{"formula": "titanium trialuminide (TiAl₃)", "sg": "I4/mmm", "case": "solute Sc atoms, Δμ_i ≤ 0 and vacancy E_f ≥ 0 as the only bounds on the rich limits, no limits from other compounds", "xc": "optB86b-vdW on r2SCAN geometries", "remark": "the same calculation in r2SCAN missed its lab check; this route is in doubt", "activation energy for Al-vacancy-mediated diffusion at equilibrium under Ti-rich conditions, referenced to the most stable site [eV]": 2.81, "Q (V_Al mechanism, equilibrium, Al-rich, from the most stable site) [eV]": 5.17}
{"formula": "PtAl2", "sg": "Fm-3m", "case": "dissolved Ge, rich limits set by the pure elements or spontaneous vacancies, ignoring other compounds", "xc": "PBEsol on r2SCAN geometries", "remark": "the same calculation in r2SCAN missed its lab check", "activation energy for Al-vacancy-mediated diffusion at equilibrium under Pt-rich conditions, referenced to the most stable site [eV]": 2.24, "Q (V_Al mechanism, equilibrium, Al-rich, from the most stable site) [eV]": 4.88}